| formula | space group | system | method | surface energy [J/m²] |
|---|---|---|---|---|
| Zr$_7$Ge$_2$C$_6$ | P6$_3$/mmc | (0001) slab | DFT (r2SCAN) | 1.2 |
| Pr$_2$Tm$_3$Ru$_2$ | C2/c | (100) slab | DFT (r2SCAN) | 1.0 |